With r2SCAN, we obtain for a nearest-neighbor C_{O}–V_{O} pair in monoclinic HfO₂ (4-fold Hf-coordinated O site (mean distance 2.20 Å) and 3-fold Hf-coordinated O site (mean distance 2.08 Å), total magnetic moment 1 μB for q = +3 and 0 μB for q = +2, metastable configuration for q = +3) (remark: it has rearranged away from the named sites; one charge is never the lowest (negative U); such values missed their lab check) an E(q = +3, R_eq of q = +2) − E(q = +3, R_eq of q = +3) of 0.96 eV, a Huang–Rhys factor in charge state +3, starting from the geometry of charge state +2 of 33, an effective mode energy in charge state +3, one-dimensional +3/+2 configuration coordinate of 23 meV, an E(q = +2, R_eq of q = +3) − E(q = +2, R_eq of q = +2) of 0.97 eV, a Huang–Rhys factor in charge state +2, starting from the geometry of charge state +3 of 33 and an effective mode energy in charge state +2, one-dimensional +3/+2 configuration coordinate of 24 meV.
Calculations on a Hg_{Ti} center in rutile (TiO₂) (total magnetic moment 0 μB for q = 0 and 1 μB for q = -1, metastable configuration at q = -1) with HSE06 (remark: one charge is never the lowest (negative U); depends on the cell's size; from an extrapolated curve; such values missed their lab check) yield an E(q = 0, R_eq of q = -1) − E(q = 0, R_eq of q = 0) of 0.93 eV and a Huang–Rhys factor in charge state 0, starting from the geometry of charge state -1 of 18.
Calculations on a nearest-neighbor Y_{Al}–V_{O} pair in α-Al₂O₃ (space group R-3c, No. 167) (net magnetization 1 μB (q = +1), 0 μB (q = 0)) with r2SCAN (remark: such values missed their lab check) yield an E(q = +1, R_eq of q = 0) − E(q = +1, R_eq of q = +1) of 1.42 eV, a Huang–Rhys factor in charge state +1, starting from the geometry of charge state 0 of 21, an effective mode energy in charge state +1, one-dimensional +1/0 configuration coordinate of 57 meV, an E(q = 0, R_eq of q = +1) − E(q = 0, R_eq of q = 0) of 1.39 eV, a Huang–Rhys factor in charge state 0, starting from the geometry of charge state +1 of 21 and an effective mode energy in charge state 0, one-dimensional +1/0 configuration coordinate of 58 meV.
With r2SCAN, we obtain for a N_{O} center in cubic Sc₂O₃ (space group Ia-3, No. 206) (total magnetic moment 1 μB for q = +4 and 2 μB for q = +3, metastable configuration at q = +3) (remark: it has rearranged away from the named sites; one charge is never the lowest (negative U); a lower electronic state was found; such values missed their lab check) an E(q = +4, R_eq of q = +3) − E(q = +4, R_eq of q = +4) of 1.08 eV, a Huang–Rhys factor in charge state +4, starting from the geometry of charge state +3 of 25, an effective mode energy in charge state +4, one-dimensional +4/+3 configuration coordinate of 37 meV, an E(q = +3, R_eq of q = +4) − E(q = +3, R_eq of q = +3) of 1.04 eV, a Huang–Rhys factor in charge state +3, starting from the geometry of charge state +4 of 23 and an effective mode energy in charge state +3, one-dimensional +4/+3 configuration coordinate of 38 meV.